Computed values

With DD-PBE0 on HSE06 geometries, we obtain for Mg on Si's site next to vanadium (V, which isn't a vacancy) on Si's site in 4H-SiC (P63mc) (4H polytype, charge +1, spin 1, on the hexagonal site of Si and the quasi-cubic site of Si, about Cs symmetry, nucleus: C with 3 Si at 1.85 to 1.86 Å and 1 Mg at 2.16 Å, 3.41 Å from the atom with the most spin) a ¹³C Fermi contact term a of 16.7 MHz, a b(¹³C) (where A∥ = a + 2b) of 15.7 MHz and a spin-up minus spin-down electron count in the atom's Voronoi cell of 0.335 electrons. With DD-PBE0 on HSE06 geometries, we obtain for Ga on C's site in C (Fd-3m) (charge +1, spin 1, about C3v symmetry, nucleus: C with 3 C at 1.51 Å and 1 Ga at 1.76 Å, 2.95 Å from the atom with the most spin) (remark: probably depends on the cell's size) a ¹³C Fermi contact term a of -3.67 MHz, a b(¹³C) (where A∥ = a + 2b) of -0.64 MHz and a spin-up minus spin-down electron count in the atom's Voronoi cell of 0.009 electrons.